First-principles data

| compound | space group | case | method | calculated band gap [eV] |
|---|---|---|---|---|
| monoclinic ordered Sn₀.₂₅Si₀.₇₅O₂ | C2 | - | HSE06 | 5.27 |
| MnSb₂Se₂Te₂ | - | sheet | HSE06 | 1.05 |
| orthorhombic Si₅C₇ | Amm2 | 1.5 GPa | LDA | 0.00 |
| BaSrHfTiO6 | Pmm2 | - | HSEsol | 3.99 |
| rhombohedral CdCrSe₂ | R3m | - | revPBE | 0.00 |
| trigonal Al₄NbC₄ | P3̄m1 | - | rev-vdW-DF2 | 0.00 |
| trigonal ordered Sn₀.₅Ge₀.₅Se₂ | P3̄m1 | - | r²SCAN+D3(BJ) | 0.26 |
| Cu3Au-type NbIr₃ | - | - | RPBE | 0.00 |